We ran r2SCAN on a dilute solid solution of zinc in B3TaV (Cmcm, no. 63) and found that its zinc heat of solution is 1.53 eV, its solution energy of Zn at the solubility limit is 1.53 eV and its ΔV_rel(Zn) is 1.7 Å3.